At the r2SCAN+rVV10 shifted to the HSE06 gap level, AgSe3SrY in P21/m shows a principal refractive index at 589 nm (axis inclined 17° to c) of 2.72, a refractive index at 589 nm in a direction 31° from the a axis of 2.76 and a refractive index for 589 nm light polarised parallel to the b-axis of 2.82.
According to r2SCAN+U shifted to the HSE06 gap, Ba3Fe2MnO8 in P-3m1 has a refractive index perpendicular to the c axis at 589 nm of 2.65 and a n (E ∥ c, λ = 589 nm) of 2.79.
According to r2SCAN+rVV10 shifted to the HSE06 gap, SiTa2Te4 in P21/c has a refractive index (589 nm, nearly ⊥ ab plane) of 3.73, a refractive index at 589 nm in a direction 5° from the a axis of 4.61 and a refractive index for 589 nm light polarised parallel to the b-axis of 4.47.
According to r2SCAN+rVV10 shifted to the HSE06 gap, C8H18MnN16O6 in P-1 has a refractive index n for 589 nm light polarised nearly perpendicular to (010) of 1.48, a refractive index at 589 nm in a direction 30° from the a axis of 1.73 and a principal refractive index at 589 nm (axis inclined 31° to c) of 2.02.
At the r2SCAN shifted to the HSE06 gap + SOC level, BiInS5Sn2 in Cmc21 shows an a-axis refractive index at 589 nm of 4.40, a refractive index for 589 nm light polarised parallel to the b-axis of 3.85 and a n (E ∥ c, λ = 589 nm) of 4.42.
According to r2SCAN+rVV10 shifted to the HSE06 gap, HoRb2SmTe4 in P2/m has a n(589 nm, E ⊥ ab) of 2.59, an a-axis refractive index at 589 nm of 2.90 and a refractive index for 589 nm light polarised parallel to the b-axis of 2.90.
According to r2SCAN+rVV10 shifted to the HSE06 gap, RbMgAsS3 in P21/m has a n (E ∥ c, λ = 589 nm) of 2.31, an index of refraction for 589 nm light polarized perpendicular to the bc-plane of 2.83 and a refractive index for 589 nm light polarised parallel to the b-axis of 3.19.
At the r2SCAN+rVV10 shifted to the HSE06 gap level, AuBr2Cl2Rb2 in P-1 shows an index of refraction at 43° to the b-axis for a wavelength of 589 nm of 1.39, a principal refractive index at 589 nm (axis inclined 39° to c) of 1.67 and a refractive index at 589 nm in a direction 41° from the a axis of 1.78.
At the r2SCAN shifted to the HSE06 gap level, BaClO4Tc in C2/m shows a refractive index for 589 nm light polarised parallel to the b-axis of 1.85, a n(589 nm, E ⊥ ab) of 1.90 and an a-axis refractive index at 589 nm of 1.93.
At the r2SCAN shifted to the HSE06 gap level, Cs2O12ThU3 in R-3m shows a refractive index perpendicular to the c axis at 589 nm of 2.00 and a n (E ∥ c, λ = 589 nm) of 1.99.
According to r2SCAN shifted to the HSE06 gap + SOC, Tl3I2Cl in C2/c has a refractive index for 589 nm light polarised parallel to the b-axis of 2.63, a n (E ∥ c, λ = 589 nm) of 2.64 and an index of refraction for 589 nm light polarized perpendicular to the bc-plane of 2.65.
At the r2SCAN shifted to the HSE06 gap level, Cs2O7Pb2Si2 in P-3m1 shows a refractive index perpendicular to the c axis at 589 nm of 1.92 and a n (E ∥ c, λ = 589 nm) of 1.85.
At the r2SCAN+rVV10 shifted to the HSE06 gap level, Cl2CsCuF in Fmmm shows an a-axis refractive index at 589 nm of 2.79, a refractive index for 589 nm light polarised parallel to the b-axis of 2.25 and a n (E ∥ c, λ = 589 nm) of 1.69.
At the r2SCAN+U shifted to the HSE06 gap level, BaMnO4Sr in I4mm shows a refractive index perpendicular to the c axis at 589 nm of 2.63 and a n (E ∥ c, λ = 589 nm) of 2.38.
According to r2SCAN shifted to the HSE06 gap, CsF6Rh in R-3 has a refractive index perpendicular to the c axis at 589 nm of 2.19 and a n (E ∥ c, λ = 589 nm) of 2.01.
According to r2SCAN+U shifted to the HSE06 gap, F4GaV in C2/c has a principal refractive index at 589 nm (axis inclined 41° to c) of 1.88, a refractive index for 589 nm light polarised parallel to the b-axis of 1.93 and a refractive index at 589 nm in a direction 25° from the a axis of 2.00.
According to r2SCAN+rVV10 shifted to the HSE06 gap, BiS2 in P21 has a refractive index for 589 nm light polarised parallel to the b-axis of 3.99, a n(589 nm, E ⊥ ab) of 4.19 and an a-axis refractive index at 589 nm of 4.45.
According to r2SCAN shifted to the HSE06 gap, BaSrLa4O8 in Pmc21 has an a-axis refractive index at 589 nm of 2.04, a refractive index for 589 nm light polarised parallel to the b-axis of 2.03 and a n (E ∥ c, λ = 589 nm) of 2.01.
According to r2SCAN+rVV10 shifted to the HSE06 gap, C4H10I3NZr in P-1 has an index of refraction at 43° to the b-axis for a wavelength of 589 nm of 2.01, a refractive index at 589 nm in a direction 10° from the a axis of 2.11 and a principal refractive index at 589 nm (axis inclined 45° to c) of 2.15.
At the r2SCAN+U shifted to the HSE06 gap level, Bi6Fe4O24Zn3 in P-1 shows a principal refractive index at 589 nm (axis inclined 40° to c) of 2.86, an index of refraction at 36° to the b-axis for a wavelength of 589 nm of 2.93 and a refractive index at 589 nm in a direction 46° from the a axis of 3.08.
According to r2SCAN+rVV10 shifted to the HSE06 gap, C13H14N2 in P-1 has a refractive index at 589 nm in a direction 40° from the a axis of 1.62, an index of refraction at 45° to the b-axis for a wavelength of 589 nm of 1.86 and a principal refractive index at 589 nm (axis inclined 11° to c) of 2.04.
According to r2SCAN shifted to the HSE06 gap, NaS2Sm in R-3m has a refractive index perpendicular to the c axis at 589 nm of 2.39 and a n (E ∥ c, λ = 589 nm) of 2.24.
According to r2SCAN+rVV10 shifted to the HSE06 gap, C8H14ClN3O4S in P21 has a refractive index for 589 nm light polarised parallel to the b-axis of 1.72, a refractive index at 589 nm in a direction 31° from the a axis of 1.74 and a principal refractive index at 589 nm (axis inclined 39° to c) of 1.75.
According to r2SCAN shifted to the HSE06 gap, Ca6Cu3N5 in P42mc has a refractive index perpendicular to the c axis at 589 nm of 2.91 and a n (E ∥ c, λ = 589 nm) of 2.93.
At the r2SCAN+rVV10 shifted to the HSE06 gap level, K3Na2SnAs3 in Cmce shows an a-axis refractive index at 589 nm of 3.34, a refractive index for 589 nm light polarised parallel to the b-axis of 3.22 and a n (E ∥ c, λ = 589 nm) of 3.08.
According to r2SCAN+rVV10 shifted to the HSE06 gap, ErPm2Rb3S6 in C2/m has a n(589 nm, E ⊥ ab) of 2.18, a refractive index for 589 nm light polarised parallel to the b-axis of 2.30 and an a-axis refractive index at 589 nm of 2.30.
According to r2SCAN+rVV10 shifted to the HSE06 gap, NaClF6 in C2/m has a refractive index at 589 nm in a direction 31° from the a axis of 1.87, a refractive index for 589 nm light polarised parallel to the b-axis of 1.94 and a principal refractive index at 589 nm (axis inclined 43° to c) of 1.97.
According to r2SCAN shifted to the HSE06 gap, F6KLiPb in P-31c has a refractive index perpendicular to the c axis at 589 nm of 1.48 and a n (E ∥ c, λ = 589 nm) of 1.45.
At the r2SCAN shifted to the HSE06 gap level, Na2NpO3 in C2/m shows a n(589 nm, E ⊥ ab) of 1.78, an index of refraction at 22° to the b-axis for a wavelength of 589 nm of 1.93 and a refractive index at 589 nm in a direction 22° from the a axis of 1.96.
At the r2SCAN shifted to the HSE06 gap level, NbO4Tc in I41md shows a refractive index perpendicular to the c axis at 589 nm of 3.96 and a n (E ∥ c, λ = 589 nm) of 3.60.
At the r2SCAN+rVV10 shifted to the HSE06 gap level, C4H12FeN10S4 in P-1 shows a refractive index at 589 nm in a direction 32° from the a axis of 1.82, a principal refractive index at 589 nm (axis inclined 12° to c) of 1.88 and an index of refraction at 39° to the b-axis for a wavelength of 589 nm of 2.04.
At the r2SCAN+rVV10 shifted to the HSE06 gap level, SmErS2Br2 in Pmm2 shows an a-axis refractive index at 589 nm of 2.23, a refractive index for 589 nm light polarised parallel to the b-axis of 2.28 and a n (E ∥ c, λ = 589 nm) of 2.13.